Computed values

compound, symmetry, theory, vibrational free energy at 600 K by SCPH in a potential corrected to r2SCAN [meV per atom], volume at 600 K by SCPH in a potential corrected to r2SCAN [Å³ per atom], anharmonicity σ at 600 K by SCPH in a potential corrected to r2SCAN
PrZn3P3, P63/mmc, "self-consistent phonons (a learned potential corrected by r2SCAN, on DFT's structure as the potential relaxed it when warm)", -147.8, 20.58, 0.35